- tetragonal Ca2FeGe2O7 (P-421m): PBE+U a-axis lattice constant 8.162 angstrom, lattice constant c 5.217 angstrom
- tetragonal MnFeNi6 (P4/mmm), (001) plane strained biaxially by +2%: DFT (PBE) a-axis lattice constant 3.630 angstrom, lattice constant c 6.947 angstrom, volumetric mass density 8.396 g/cm^3, average nearest-neighbor distance 2.501 angstrom, shortest bond length from Ni to its first coordination sphere 2.490 angstrom, distance from nickel to the furthest atom in its first coordination sphere 2.567 angstrom
- PdNiGe2 (Pmn21): DFT (PBEsol) a-axis lattice constant 3.514 angstrom, lattice parameter b 5.538 angstrom, lattice constant c 5.982 angstrom, volumetric mass density 8.854 g/cm^3, average nearest-neighbor distance 2.406 angstrom
- monoclinic Ni3Al4 (C2/m): DFT (PBEsol) a-axis lattice constant 11.29 angstrom, lattice parameter b 3.842 angstrom, lattice constant c 4.751 angstrom, volumetric mass density 4.803 g/cm^3, average nearest-neighbor distance 2.392 angstrom, β (conventional cell) 107.7 degrees
- monoclinic Mo2Ni3Ag3 (Pm): DFT (PBEsol) a-axis lattice constant 4.769 angstrom, lattice parameter b 4.355 angstrom, lattice constant c 5.367 angstrom, volumetric mass density 10.31 g/cm^3, average nearest-neighbor distance 2.529 angstrom, β (conventional cell) 91.21 degrees
- cubic Ge3N4 (I-43d), P = 6 GPa: DFT (PBEsol) a-axis lattice constant 6.739 angstrom, volumetric mass density 5.945 g/cm^3, average nearest-neighbor distance 1.833 angstrom, shortest bond length from Ge to its first coordination sphere 1.833 angstrom, distance from germanium to the furthest atom in its first coordination sphere 1.833 angstrom, ΔV/V0 -2.998 %; vs measured: Ge3N4 (phase not stated) at ambient pressure: density = 5.2 g/cm³
- CoCuAl2 (P4/mmm): DFT (PBE) a-axis lattice constant 2.887 angstrom, lattice constant c 6.001 angstrom, volumetric mass density 5.859 g/cm^3, average nearest-neighbor distance 2.505 angstrom, shortest bond length from Al to its first coordination sphere 2.475 angstrom, distance from aluminum to the furthest atom in its first coordination sphere 3.203 angstrom
- Si8CGe7 (Amm2), -2% uniaxial strain along [100]: DFT (r2SCAN) a-axis lattice constant 3.745 angstrom, lattice parameter b 15.25 angstrom, lattice constant c 10.86 angstrom, volumetric mass density 3.990 g/cm^3, average nearest-neighbor distance 2.263 angstrom, shortest bond length from Si to its first coordination sphere 1.949 angstrom
- hexagonal PrVSi3 (P63/mmc): DFT (PBE) a-axis lattice constant 6.072 angstrom, lattice constant c 5.567 angstrom
- monoclinic MnFe2CoNi8 (C2/m), +2% axial strain in the [100] direction: DFT (PBE) a-axis lattice constant 8.895 angstrom, lattice parameter b 4.972 angstrom, lattice constant c 6.127 angstrom, volumetric mass density 8.522 g/cm^3, average nearest-neighbor distance 2.480 angstrom, shortest bond length from Mn to its first coordination sphere 2.486 angstrom
- monoclinic Nb4VCr2N7 (C2/m): DFT (PBEsol) (remark: doubtful) a-axis lattice constant 9.525 angstrom, lattice parameter b 4.259 angstrom, lattice constant c 6.784 angstrom, volumetric mass density 7.618 g/cm^3, average nearest-neighbor distance 2.077 angstrom, β (conventional cell) 98.32 degrees
- monoclinic Al3V3N8 (Pm): DFT (PBEsol) a-axis lattice constant 7.485 angstrom, lattice parameter b 3.175 angstrom, lattice constant c 7.792 angstrom, volumetric mass density 3.494 g/cm^3, average nearest-neighbor distance 1.802 angstrom, β (conventional cell) 117.4 degrees
- rhombohedral In2GaAlO6 (R3), -1.2% axial strain in the [1-100] direction: DFT (PBE) a-axis lattice constant 5.224 angstrom, lattice constant c 13.84 angstrom, volumetric mass density 6.381 g/cm^3, average nearest-neighbor distance 1.970 angstrom, shortest bond length from Al to its first coordination sphere 1.896 angstrom, distance from aluminum to the furthest atom in its first coordination sphere 2.030 angstrom
- orthorhombic Ru2CoNiAl4 (Cmmm): DFT (r2SCAN) a-axis lattice constant 5.896 angstrom, lattice parameter b 11.48 angstrom, lattice constant c 2.945 angstrom, volumetric mass density 7.123 g/cm^3, average nearest-neighbor distance 2.516 angstrom, shortest bond length from Al to its first coordination sphere 2.504 angstrom
- orthorhombic GeSb2Se2Te2 (Imm2), P = 2 GPa: DFT (PBEsol) a-axis lattice constant 5.740 angstrom, lattice parameter b 5.819 angstrom, lattice constant c 11.44 angstrom, volumetric mass density 6.340 g/cm^3, average nearest-neighbor distance 2.717 angstrom, shortest bond length from Sb to its first coordination sphere 2.602 angstrom
- Zn2SnGeO6 (R3), -1% uniaxial strain along [0001]: DFT (LDA) a-axis lattice constant 5.131 angstrom, lattice constant c 13.55 angstrom, volumetric mass density 6.743 g/cm^3, average nearest-neighbor distance 1.934 angstrom, shortest bond length from O to its first coordination sphere 1.872 angstrom, distance from oxygen to the furthest atom in its first coordination sphere 2.290 angstrom